crystal	symmetry	method	electron mass (along b) [m_e]	electron mass (along c) [m_e]	electron mass (along a) [m_e]
niobium triiodide	C2/m	r2SCAN+rVV10	7.1	8.0	16